DFT results

harmonic transition-state theory on RPBE//rev-vdW-DF2 run on reaction Al(CH3)2Cl* → Al(CH3)2* + Cl* on Al-terminated θ-CuAl2(001) precovered with 15.7 Al per nm², surface cell area 1.46 nm² (remark: the surface itself rearranges) finished: decadic logarithm of the forward rate coefficient in s⁻¹ at 200 °C = 13.0, decadic logarithm of the forward rate coefficient in s⁻¹ at 300 °C = 13.0, decadic logarithm of the forward rate coefficient in s⁻¹ at 400 °C = 13.1, base-10 logarithm of the per-site reverse rate constant in s⁻¹ at 300 °C and unit coverages = 10.7, reactive sticking coefficient at 300 °C (log10) = -1.9
LAK on r²SCAN geometries run on amorphous In-Ga-Zn oxide (In:Ga:Zn = 1:2:1), Ga atom (bonded to 4 O at 1.83 to 1.87 Å), defect-free, quenched sample 1 (remark: such values missed their lab check; a learned potential made the glass) finished: ⁷¹Ga QCC (C_Q) = 8.2 MHz
LAK run on LaSn₂ (space group Cmmm), r2SCAN-relaxed structure, a < c < b finished: ρ₀λ product along a (constant mean free path approximation) = 15.3 ×10⁻¹⁶ Ω m², ρ₀λ product along b (constant mean free path approximation) = 28.3 ×10⁻¹⁶ Ω m², ρ₀λ product along c (constant mean free path approximation) = 19.8 ×10⁻¹⁶ Ω m², resistivity-mean free path product ρλ in the constant-λ approximation (from the orientationally averaged conductivity) = 19.9 ×10⁻¹⁶ Ω m²
optB86b-vdW run on bilayer of MoSSe (Se-Mo-S from the bottom) on MoSSe (S-Mo-Se from the bottom) sliding from AbA BcB to AbA CaC stacking, sites labeled bottom to top, uppercase for anions and lowercase for cations (remark: the same calculation in r2SCAN+rVV10 missed its lab check; sensitive to the choice of valence shells) finished: width of a shear domain wall in the Frenkel–Kontorova model = 4.05 nm
a collision-limit estimate on PBE0-D3(BJ) run on the gas-phase reaction Ir(MeCp)(C4H6) → Ir(MeCp) + butadiene, C4H6: butadiene (remark: not checked against measurements) finished: log10 of the upper-bound first-order rate constant (s⁻¹) in the high-pressure limit at 200 °C = -29.8, log10 of the upper-bound first-order rate constant (s⁻¹) in the high-pressure limit at 300 °C = -20.9, log10 of the upper-bound first-order rate constant (s⁻¹) in the high-pressure limit at 400 °C = -14.7
harmonic transition-state theory on rev-vdW-DF2 run on reaction Ni(EtCp)2* + H* → Ni(EtCp)* + EtCpH* on Si-terminated NiSi2(111), EtCpH: 1-ethylcyclopentadiene (remark: this method missed its lab check on barriers; the path may rise further; only an estimate, as no saddle converged) finished: common logarithm of the rate constant of the forward reaction in s⁻¹ per site, at 200 °C and unit coverages = 0.8, common logarithm of the rate constant of the forward reaction in s⁻¹ per site, at 300 °C and unit coverages = 3.1, common logarithm of the rate constant of the forward reaction in s⁻¹ per site, at 400 °C and unit coverages = 4.7, base-10 logarithm of the per-site reverse rate constant in s⁻¹ at 300 °C and unit coverages = -13.6
r²SCAN + defect scattering theory run on Ni₂Si (space group Pnma), P atom occupying a Ni lattice site (P_{Ni}), Ni 4c site with nearest-neighbor Si at 2.32 Å (remark: not checked against measurements) finished: Δρ_0,avg/c in the dilute limit = 28.2 μΩ cm per at.%, dρ_0,a/dc (c → 0) = 27.9 μΩ cm per at.%, b-axis residual resistivity per atomic percent in the dilute limit = 23.8 μΩ cm per at.%, Δρ_0,c per at.% in the dilute limit = 33.0 μΩ cm per at.%
HSE06 run on S_Se substitutional impurity in unsupported 2D penta-PdSe₂ finished: most stable charge state for E_F at midgap = 0.00 e, single stable charge state = 0.00 e
r²SCAN+rVV10//rev-vdW-DF2 run on splitting of SiHOH* into OH* and SiH* on the Mo₃Si(110) surface with silicon as the outermost layer (remark: the same calculation in rev-vdW-DF2 missed its lab check) finished: forward barrier E_a,fwd, referenced to the adsorbed reactant = 0.55 eV
BEEF-vdW on rev-vdW-DF2 geometries run on clean copper (100) surface, ordered monolayer of the phosphonic acid C10H6F17O3P (R-PO(OH)2 → RPO3H* + ½ H2, R = 1H,1H,2H,2H-perfluorodecyl), packing density 2.25 molecules/nm², 1 per supercell (remark: not checked against measurements) finished: energy change per molecule on reaction of the gas with the uncoated surface (negative if energy is released) = -1.77 eV, substrate work function before coating = 4.73 eV
HSE06 ΔSCF on r²SCAN geometries run on amorphous indium gallium zinc oxide with an atomic ratio of In:Ga:Zn = 1:3:2, O atom (neighbours Ga at 1.89 Å (which has 3 O), Zn at 1.98 Å (4 O), Zn at 2.06 Å (5 O), Zn at 2.08 Å (5 O); 2.72 Å from the defect) at an O vacancy (charge 0; the missing O was bonded to 3 Ga; nearest metals Ga at 1.4 Å, Ga at 1.6 Å, Ga at 3.3 Å, Zn at 3.3 Å and Zn at 3.3 Å) (remark: not checked against measurements; a learned potential made the glass) finished: oxygen 1s core-level binding energy minus its mean value in the film without defects = -0.50 eV
HSE06 ΔSCF on r²SCAN+rVV10 geometries run on (10-10) surface of AlN with one NH₂ group bound to each outermost aluminum atom and one hydrogen atom to each outermost nitrogen atom (remark: its lab check passed, but had no case like this; its calibration, in a metal, may not carry over) finished: Al 2p3/2 core-level binding energy of an interior atom about 6 Å below the surface (relative to vacuum, calibrated against one experimental peak) = 77.36 eV